First-principles data

cubic ScPt (110) on L-Mg2NF (101) / r2SCAN+rVV10 / minimum distance across the interface d_min: 1.95 Å / interfacial dipole shift: 1.26 eV
tetragonal TiAl3 (101) on orthorhombic Sr3GeO (100) / r2SCAN+rVV10 / minimum distance across the interface d_min: 1.82 Å / interfacial dipole shift: 2.12 eV
α-Co2Si (100) on tetragonal Cu2ZnGeSe4 (101) / r2SCAN+rVV10 / minimum distance across the interface d_min: 2.24 Å / interfacial dipole shift: -0.95 eV
tetragonal W2B (001) on cubic CaF2 (110) / r2SCAN+rVV10 / minimum distance across the interface d_min: 2.06 Å / interfacial dipole shift: 2.64 eV
tetragonal BaNb7O9 (001) on rhombohedral GeTe (11-20) / r2SCAN+rVV10 / minimum distance across the interface d_min: 2.85 Å / interfacial dipole shift: -1.40 eV
orthorhombic ZrPtGe (001) on cubic GaAs (111)B / r2SCAN+rVV10 / minimum distance across the interface d_min: 2.50 Å / interfacial dipole shift: -0.71 eV
P6/mmm LaCu2(10-11) on R-3m NaInS2(10-14) / r2SCAN+rVV10 / minimum distance across the interface d_min: 2.29 Å / interfacial dipole shift: -0.62 eV
hexagonal Ti (10-11) on hexagonal MoS2 (0001) / r2SCAN+rVV10 / minimum distance across the interface d_min: 2.34 Å / interfacial dipole shift: -0.81 eV